Computed values

rev-vdW-DF2 run on Y3S2 (R-3m) finished: density of states within about 0.2 eV of the Fermi level = 0.935 states/eV per atom
WC run on V-Pt-Cd compound V6PtCd (Pm-3) finished: density of states within about 0.2 eV of the Fermi level = 1.423 states/eV per atom
r²SCAN+SOC run on Pt-Au compound PtAu5 (Cmmm), -3.6% (100) biaxial strain finished: density of states within about 0.2 eV of the Fermi level = 0.267 states/eV per atom, energy relative to the unstrained cell = 23.52 meV/atom, mean in-plane stress, positive in tension = -7.129 GPa
r²SCAN run on TaMn4Pt (F-43m) (remark: doubtful: the average over energy may be far from the value at the Fermi level itself, and can even change the other way) finished: density of states within about 0.2 eV of the Fermi level = 1.196 states/eV per atom
PBEsol run on CaMgPd2Al2 (P-3m1) finished: density of states within about 0.2 eV of the Fermi level = 0.414 states/eV per atom, shear modulus (Hill average) = 33.80 GPa, Young's modulus (Hill average) = 86.42 GPa, elastic constant C11 = 160.3 GPa, elastic constant C12 = 62.63 GPa, elastic constant C13 = 43.80 GPa
HISS run on L12 Ni3Sn finished: density of states within about 0.2 eV of the Fermi level = 0.297 states/eV per atom, mean Fermi velocity = 3.293 10⁵ m/s
MS1 run on VRh3 (Pm-3m), -1.2% uniaxial strain along [001] finished: density of states within about 0.2 eV of the Fermi level = 0.481 states/eV per atom, mean Fermi velocity = 5.302 10⁵ m/s, energy relative to the unstrained cell = 2.841 meV/atom, uniaxial stress, positive in tension = -3.905 GPa
optB88-vdW run on Mg-Pt-Sn compound MgPt2Sn (I4/mmm) finished: density of states within about 0.2 eV of the Fermi level = 0.411 states/eV per atom, mean Fermi velocity = 8.513 10⁵ m/s
HISS+SOC run on Au-Mg-Al compound Au6MgAl (Fm-3m) finished: density of states within about 0.2 eV of the Fermi level = 0.247 states/eV per atom
r²SCAN+SOC run on Rh-Ru compound Rh3Ru (Pm-3m), in the unit cell of Rh3Co finished: density of states within about 0.2 eV of the Fermi level = 1.113 states/eV per atom
HSE06 run on SrRh3Sn2 (P6mm) (remark: doubtful) finished: density of states within about 0.2 eV of the Fermi level = 0.251 states/eV per atom
HISS run on ordered Zr0.5Ti0.5NbN (Pm) finished: density of states within about 0.2 eV of the Fermi level = 0.242 states/eV per atom